DFT results

Compound & System & Functional & Remark & Solute segregation energy, referenced to a substitutional site in bulk Rh (negative values favour segregation) [eV] \\
\hline
Cl at the fcc Rh Σ7 (321)[1̄11] symmetric tilt GB & substituting for Rh 1.0 Å from the boundary plane, one solute atom per 0.81 nm² & r2SCAN & this method missed its lab check & -1.30 \\